Calculated properties

1. AlSeH in P1: MACE-MPA-0+D3(BJ) (machine-learned potential) volume per atom 20.0 Å³/atom